First-principles data

With DFT-PBEsol, we obtain for Mg2CdZn2Te5 [I-4m2] an average electron effective mass of 0.11 m_e.
Calculations on MgCu2SiSe3Te [Cm, no. 8] with optPBE-vdW yield an average electron effective mass of 0.12 m_e.
Calculations on Rb2TeBr3ClI2 [Cm, no. 8] with DFT-HSE06 (remark: doubtful) yield an average electron effective mass of 0.61 m_e.
Calculations on Fe2Sb2SeS [P-1] with MS-PBEl (remark: doubtful) yield an average electron effective mass of 1.93 m_e.
Calculations on Ge5S2Se2Te [R3m] with HSE12+SOC yield an average electron effective mass of 0.23 m_e.
With DFT-PBEsol, we obtain for BaSrMgAs2 [Cmc21, no. 36] an average electron effective mass of 0.32 m_e.
With rVV10, we obtain for lead(II) oxide (PbO) [P63mc, no. 186] an average electron effective mass of 0.53 m_e.
With mBJ, we obtain for YSbO3 [R3m, no. 160] an average electron effective mass of 0.82 m_e.